1. In2Te3 in No. 1, ultrathin sheet, 2-layer stack: rVV10 cleavage energy Ecl 0.4 J m-2
2. JBW-type SiO2, F dopant on an O site (F_O) (site 2 of 4), 1 of 24 replaced: RS-DDH (remark: doubtful: the cell's symmetry or starting geometry may have kept it from a lower structure) computed width of the largest electronic gap close to EF 5.542 eV, computed occupied-unoccupied gap 5.542 eV, maximum atom-resolved spin moment 0.134 μ_B [lab value: undoped SiO2 (quartz, P3121): band gap 9.0 eV (approximate)]
3. Mo5RuIrAl in Pmm2: r²SCAN a 4.907 Å, unit-cell parameter b 4.933 Å, c-axis lattice parameter 4.958 Å
4. Cu4In3Sn in No. 25, Hg dopant on an In site (Hg_In) (site 2 of 3), 1 of 12 replaced: r²SCAN N(E) within ~0.4 eV of EF 0.299 states/eV per atom